Calculated properties

HSE06 hybrid DFT predicts that the Zr-Ir-Rh-Al compound Zr₃Ir₂RhAl₃ (space group P-62m) has a calculated band gap of 0.00 eV.
r2SCAN+D3(BJ) gives SrBi₂O₄ (strontium bismuth oxide) (space group C2/m) (+1.5% biaxial strain in the (100) plane) (remark: without LO-TO splitting) a top optical phonon of 683 cm-1.